Formula & Space group & System & Functional & Result \\
\hline
In2AlAs3 & #119 & - & LDA & θD^el 280.4 K \\
ZrMoN2 & #187 & +0.5% [1-100] uniaxial strain & PET-OMAD-S (machine-learned potential) & E(ε) − E(0) 0.214 meV/atom; stress along the uniaxial loading direction (positive for tension) 1.353 GPa \\